When the O interstitial in palladosilicide (Pd2Si) is calculated with r2SCAN, the volume that one added O atom takes up is 16.7 Å³ and the change of the cell's net moment with one O atom added is 0.00 μB. We ran r2SCAN on Ti3C2 MXene (space group P63/mmc) and found that its volume is 12 Å³ per atom. When the (311) AuPd2Mg surface (space group Fm-3m, #225) is calculated with r2SCAN, the surface energy is 1.4 J/m². We ran PBEsol on the (041) In2CuCa surface (space group Cmcm, #63) and found that its work function is 3.6 eV. When Al3La4O10 (space group I4/mmm, #139) is calculated with r²SCAN+rVV10, the density is 6.73 g/cm³, the energy above competing phases is 41 meV/atom, the cohesive energy is 6.93 eV/atom and the states at Fermi level is 0.14 per eV per atom. When Au16ScY15 (space group Fm-3m, #225) is calculated with PBEsol, the formation energy is -0.9 eV per atom. When Ta5TiC6 (space group C2/m, #12) is calculated with r2SCAN, the volume is 11 Å³ per atom. We ran r²SCAN+rVV10 on CaB2C4 (space group Amm2, #38) and found that its net magnetic moment is 0.0 μB per atom. We ran r2SCAN on the (001) surface of CaIn2Bi (space group P4/mmm) (remark: on the CaBi side of (001), O next to Ca, H to Bi and Ca) and found that its barrier to splitting gaseous H2O in r2SCAN is 0.21 eV, its barrier to splitting adsorbed H2O in r2SCAN is 0.97 eV and its transition-state energy for splitting H2O in r2SCAN is 0.206 eV. When FeVAs2 (space group Pmc2_1, #26) is calculated with r2SCAN, the bulk modulus is 86 GPa. When the (103) surface of CaCo2Ge2 (space group I4/mmm) is calculated with r2SCAN, the surface energy is 1.2 J/m². We ran r2SCAN on the (103) one-dimensional long-period superstructure Cu3Pd surface (space group P4/mmm, #123) and found that its surface energy is 1.9 J/m². When Gd2Te5 (space group Cmcm, #63) is calculated with r²SCAN+rVV10, the barrier to sliding is 4.04 meV/Å² and the barrier to sliding, at the harder gap if there are two is 4.04 meV/Å². We ran r2SCAN on ZnBaO2 (space group Cmcm, #63) and found that its density is 6.29 g/cm³, its energy above competing phases is 6 meV/atom and its cohesive energy is 4.55 eV/atom. When Al9Mg4KSi9O36 (space group P1, #1) is calculated with r2SCAN, the net magnetic moment is 0.0 μB per atom. We ran r2SCAN on Ga4Co2Tc (space group R-3m, #166) (remark: the magnetic order is undecided) and found that its largest atomic moment is 1.09 μB, its magnetisation is 0.00 T, its size of the spin polarisation at Fermi level is 0.00 % and its lead of parallel spins over the best other order is -5 meV per magnetic atom. When GeV16Si7O56 (space group R-3, #148) is calculated with r2SCAN, the net magnetic moment is 0.0 μB per atom. We ran r2SCAN on Al2Ca3O6 (space group I4/mmm, #139) and found that its computed least direct gap is 3.28 eV. When NaKGeO3 (space group Pna2_1, #33) (start: r²SCAN) is calculated with GW (G0W0 from r²SCAN), the computed band gap is 6.3 eV. We ran HSE06 on MoBi6O12 (space group R-3, #148) and found that its complexity factor of the electrons in HSE06 is 0.9, its electron mass in HSE06, in the lightest direction is 0.64 mₑ, its electron mass in HSE06, in the heaviest direction is 1.33 mₑ, its least vertical distance from the electrons' band to the next, near its edge, in HSE06 is 0.28 eV, its assured complexity factor of the electrons in HSE06 is 0.9 and its assured density-of-states mass of the electrons in HSE06 is 0.90 mₑ. When VBaKO4 (space group Pnma, #62) is calculated with r2SCAN, the depth of the self-trapped electron's level is 2.02 eV and the electron self-trapping energy is 0.93 eV. We ran r²SCAN, from the elastic constants on Nb36BeSr5O96 (space group Pm, #6) and found that its longitudinal sound speed of a polycrystal is 6.97 km/s, its shear sound speed of a polycrystal is 3.80 km/s and its Debye temperature from the elastic constants is 534 K. When the (331) surface of HfTiW4 (space group F-43m) is calculated with r2SCAN, the surface energy is 3.4 J/m². We ran HSE06 on Y24La7CaO48 (space group R-3, #148) and found that its net magnetic moment is 0.0 μB per atom.